Simulation summary

crystal & symmetry & case & functional & remark & result \\
\hline
Hf8GeSi7 & P-1 & - & r2SCAN meta-GGA & - & formation enthalpy -0.8 eV per atom \\
Y8Sc18AlN27 & P3m1 & (20-21) surface plane & r2SCAN meta-GGA & may be polar & γ_surf 1.6 J/m2 \\
Mn7Os3 & P21 & - & r2SCAN meta-GGA & - & K0 142 GPa \\
ordered Cd0.5Zn0.5S & P-4m2 & nitrogen-on-sulfur substitution & r2SCAN, against HSE06's band edges & - & donor level below the CBM 2.36 eV; defect acceptor level above the valence band edge 0.70 eV; deepest defect transition level, from the nearer of the VBM and CBM 0.70 eV \\
Ba2UO3N & Immm & - & HSE06 hybrid DFT & - & calculated minimum direct band gap 3.18 eV \\
Hg2GeTe4 & I-4 & - & r2SCAN meta-GGA & - & atomic volume 34 Å³ per atom \\
Bi12CuIn3O28 & C2 & (30-1) surface & r2SCAN meta-GGA & - & γ_surf 0.7 J/m2 \\
NaBiSe2 & R-3m & neutral Se vacancy & r2SCANh & - & change in net magnetic moment per vacancy 0.00 μB \\
YTiSi & P4/nmm & - & r2SCAN+rVV10 & - & mass per unit volume 4.45 g cm⁻³; energy relative to competing phases -32 meV atom⁻¹; cohesive energy (E_coh) 5.45 eV per atom; density of states at the Fermi level 0.40 per eV per atom \\
Sc3S4 & I4/mmm & - & r2SCAN+rVV10 & - & magnetic moment per atom 0.0 μB per atom \\
Ti5Sb3N & P63/mcm & - & r2SCAN meta-GGA & - & K0 120 GPa \\
Ti2CdN & P63/mmc & (10-12) surface plane & r2SCAN meta-GGA & - & workfunction 3.6 eV \\